DFT results

An O atom (bonded to 1 In and 3 Zn at 2.00 to 2.23 Å) in amorphous InGaZnO₄ (a-InGaZnO₄) (undefected host, quenched structure no. 6) was studied in r2SCAN with semicore states (remark: such values missed their lab check; a learned potential made the glass), where its oxygen-17 quadrupolar coupling C_Q equals 2.97 MHz.